DFT results

ordered BiTa0.5Nb0.5O4 (space group C2, No. 5) / r2SCAN+D3(BJ) / hole mass (harmonic mean over directions) 0.705 m_e / highest zone-centre vibration of the computed cell 767.1 cm⁻¹